Computed values

formula & case & functional & remark & core-level Al 2p3/2 binding-energy shift (relative to the substrate's own line) [eV] \\
\hline
bare α-Al2O3(0001) & surface Al atom (bonded to 3 O, and to Cl of the adsorbate; 0.3 Å above the adsorbate-free surface's top heavy atom) beside intact adsorbed WOCl4, coverage 0.73 per nm² & HSE06 ΔSCF on r2SCAN+rVV10 geometries & its lab check passed, but had no case like this; partly dissociated, with a bond stretched by over 18%; at best metastable, as a reacted form is lower; a bond of the surface opens & 0.26 \\